Simulation summary

compound & symmetry & system & method & remark & result \\
\hline
amorphous Si$_{3}$N$_{4}$ functionalized with fluorine at 4.3 atoms/nm² and NH at 4.3 groups/nm² & - & reaction N-H* + Hf(NMe2)4 → N-Hf(NMe2)3* + HNMe2 (Hf(NMe2)4 = tetrakis(dimethylamido)hafnium), supercell area of 1.16 nm² & r2SCAN+rVV10 & not checked against measurements; its edge-sharing tetrahedra may be unusually reactive; one patch of a glass that a learned potential made; the slab has a lower form & reaction energy before product desorption, relative to the separated reactants -1.83 eV; reaction energy to the fully separated products, referenced to the separated reactants -0.88 eV; energy of desorption of the volatile product 0.95 eV \\
gaseous CHBrI & - & name: bromoiodomethyl radical & ωB97M-V//ωB97X-D3(BJ) & - & contribution of carbon 2p atomic orbitals to the molecular orbital holding the excess electron in the relaxed anion 48 %; contribution of iodine 5p atomic orbitals to the molecular orbital holding the excess electron in the relaxed anion 18 %; contribution of carbon 2s atomic orbitals to the molecular orbital holding the excess electron in the relaxed anion 17 %; contribution of bromine 4p atomic orbitals to the molecular orbital holding the excess electron in the relaxed anion 14 %; RMS radius of the excess-electron orbital in the relaxed anion 1.9 Å \\
reaction acac* → CH3C(O)CHC(CH2)O* + H* on Si-terminated CoSi2(111) & - & acac: acetylacetonate & harmonic transition-state theory on r2SCAN+rVV10//rev-vdW-DF2 & the same calculation in rev-vdW-DF2 missed its lab check on barriers & 200 °C forward rate constant, log10(k/s⁻¹) 6.8; 300 °C forward rate constant, log10(k/s⁻¹) 7.7; 400 °C forward rate constant, log10(k/s⁻¹) 8.3; common logarithm of the rate constant of the back reaction in s⁻¹ per site, at 300 °C and unit coverages 4.5 \\
glassy In$_{2}$O$_{3}$ & - & O atom (neighbours In at 2.08 Å (which has 5 O), In at 2.15 Å (6 O), In at 2.15 Å (6 O); 3.3 Å from the defect) at an O vacancy holding one H (charge +1; as H on metal; the missing O was bonded to 3 In; nearest metals In at 2.3 Å, In at 2.7 Å, In at 2.8 Å, In at 2.8 Å and In at 3.6 Å) & r2SCAN ΔSCF & not checked against measurements; a learned potential made the glass; without the cell's charged background, about 0.2 eV higher per unit of positive charge & ΔBE(O 1s) relative to the O mean in the defect-free film -0.40 eV \\
polar orthorhombic (Pca21) HfO2 with Y on 6.25% of the cation sites and F on 3.12% of the anion sites & - & stress-free, one quasi-random Hf30Y2O62F2 cell & r2SCAN+rVV10 & - & cell volume normalised by the number of cation sites 33.52 Å3; average polar distortion amplitude per anion, measured from the fluorite positions 0.283 Å \\
the aqueous conversion of [Cu(C3H6NO2)(H2O)] (T-shaped, singlet, ligand bound by 1 amine N and 1 carboxyl O) to [Cu(C3H6NO2)(H2O)2] (T-shaped, singlet, ligand bound by 1 amine N) & - & balanced by liquid water; ligand, in any protonation state: β-alaninate & ωB97M-V/SMD//B3LYP-D4 with no outer waters & not checked against measurements & standard Gibbs free energy change at 25 °C 13.3 kJ mol⁻¹ \\
non-crystalline In–Ga–Zn oxide with [In]:[Ga]:[Zn] = 5:1:6 & - & O atom (bonded to 2 In and 1 Zn at 1.92 to 2.14 Å), quenched structure 4, no defects & r2SCAN with semicore states & such values missed their lab check; a learned potential made the glass & ¹⁷O NMR quadrupolar coupling parameter C_Q 4.62 MHz \\
cubic Al$_{3}$Sc (scandium trialuminide) & Pm$\bar{3}$m & suspended 0.92 nm diameter [100]-oriented nanowire, 16-atom Al$_{12}$Sc$_{4}$ repeat unit, axial transport at 300 K & PBEsol on rescaled r2SCAN geometries & not checked against measurements; very sensitive to the Fermi level & ballistic conductance 2.84 G₀; specific ballistic conductance G$_{b}$/A 0.332 ×10¹⁵ S/m²; Sharvin conductance per unit area relative to the bulk value 0.568; fraction of bulk conductivity at the same constant scattering time 0.248 \\
otherwise clean GaN(11-20) & - & reaction H2(g) + C2H5* → H* + C2H6(g) (exchange with a surface group; the molecule's H atom bonds to the surface group's C atom, and the rest of the molecule stays on the surface) at a surface Ga atom, a neighbouring N bears H, 1.14 nm² cell & r2SCAN+rVV10 & - & Bader charge on the reacting Ga atom in the transition state 1.61 e; Bader charge on the reacting C atom in the transition state -0.38 e \\
electron-impact cracking of BFBr gas to BBr⁺ + F + 2e⁻ & - & - & r2SCAN-D4//ωB97X-D3(BJ) & not checked against measurements & thermochemical threshold at 0 K 15.16 eV \\
MoSSe monolayer stacked on a WSe$_{2}$ monolayer in the AbA CaC configuration with its Se-Mo-S planes running upward & - & stacking listed bottom to top, anions in uppercase, layers strained to a common in-plane lattice constant & rev-vdW-DF2 & not checked against measurements & Δφ (electrostatic potential in vacuum, above minus below) -729.6 mV; frequency of the shearing vibration between rigid layers 17.0 cm⁻¹; rigid-layer breathing mode frequency 28.9 cm⁻¹ \\
the reaction SiClF2* → SiClF* + F* on Si-terminated hexagonal MoSi2(10-11) & - & - & r2SCAN+rVV10//rev-vdW-DF2 & not checked against measurements & reaction energy E$_{rxn}$, non-interacting separate adsorbates -0.16 eV \\
O-deficient antipolar orthorhombic (Pbca) Hf$_{0.25}$Zr$_{0.75}$O$_{2}$ with 4.69% of the O sites vacant, uncompensated & - & relaxed lattice parameters and positions (zero stress), one Zr$_{24}$Hf$_{8}$O$_{61}$ SQS, no configurational averaging & DFT-PBEsol & not checked against measurements & minimum pseudocubic lattice parameter 5.016 Å; intermediate axis length of the pseudocubic unit cell 5.033 Å; longest pseudocubic lattice parameter 5.240 Å \\
the reaction Al(CH3)(Cp)* → Al(Cp)* + CH3* on Al-terminated Al3Ti(110) & - & - & r2SCAN+rVV10//rev-vdW-DF2 & this method puts whole depositions too far uphill & reaction energy E$_{rxn}$, non-interacting separate adsorbates 0.03 eV \\
gas-phase ion-pair formation e⁻ + AlF3(OMe2) → AlF2(OMe2)⁺ + F⁻ + e⁻ & - & - & r2SCAN-D4//ωB97X-D3(BJ) & not checked against measurements & thermochemical threshold at 0 K 9.85 eV \\
4H-SiC & P63mc & Bi on Si's site, on the 2b site with 4 C neighbours at a mean 1.89 Å & DFT-r2SCAN & - & number of singly occupied orbitals in the 0 charge state 1 \\